First-principles data

a single W adatom on Ru(0001) with Mg in a quarter of its top layer by DFT-PBEsol (remark: the added element's arrangement is assumed) → ΔE for adatom–surface atom exchange -1.526 eV
a single Si adatom on W(211) by DFT-PBEsol → ΔE for adatom–surface atom exchange 1.030 eV
Co adatom on Ag(110) by r2SCAN+rVV10 (remark: the adatom is metastable, as it's lower once it enters or rearranges the surface) → ΔE for adatom–surface atom exchange -0.059 eV
lone Ta atom adsorbed on Cu(110) with both in-plane lattice constants expanded by 3% by r2SCAN+rVV10 (remark: the adatom is metastable, as it's lower once it enters or rearranges the surface) → ΔE for adatom–surface atom exchange -1.005 eV